SevenNet-0 (machine-learned potential) gives CrCo3 in #139 ((001) in-plane biaxial strain of +0.5%) an energy relative to the unstrained structure of 0.175 meV atom⁻¹ and a mean in-plane stress (negative in compression) of 0.517 GPa.
HSE06 gives V5Tl in #65 a V/N of 14 A^3/atom.
vdW-DF2 predicts that Ga4TiO8 in #12 (at 4 GPa) has a computed band-gap energy of 2.6 eV.
evGW@r²SCAN gives K3AlF6 in Fm-3m (+2% biaxial strain in the (001) plane) a computed minimum direct band gap of 11.68 eV.
OFR2 gives Zn2HfSiO6 in #146 a directional harmonic mean hole mass ⟨1/mh*⟩⁻¹ of 2.874 m₀.
r2SCAN predicts that Ti2Co2In in #127 has a lattice parameter a of 7.019 Å, a c-axis lattice parameter of 2.932 Å, a density ρ of 7.550 g cm⁻³ and a mean nearest-neighbor separation of 2.564 Å.
r²SCAN+rVV10 gives C5FeSe5 in #15 a V/N of 25 A^3/atom.
HSE06 predicts that Y4TiP5 in #87 has a computed band-gap energy of 0.0 eV.
PBEsol predicts that Pd4Sn2BiSb in #22 has a density ρ of 10.05 g cm⁻³, a mean nearest-neighbor separation of 2.709 Å, a lattice parameter a of 6.911 Å, a lattice parameter b of 8.574 Å, a c-axis lattice parameter of 11.09 Å and an average distance from the Pd site to its 6 nearest neighbors of 2.760 Å.
PET-OMAD-S (machine-learned potential) gives Cu3Bi in P63/mmc (remark: without LO-TO splitting) a highest-frequency Γ mode without LO–TO splitting of 217 cm^-1.
HSE06 gives LaYCN2O2 in #156 a V/N of 15 A^3/atom.
LAK predicts that PtAsS in #198 (keeping the PtSbS lattice) has a D(E) averaged from about 0.4 eV below to about 0.4 eV above EF of 0.477 states/eV per atom.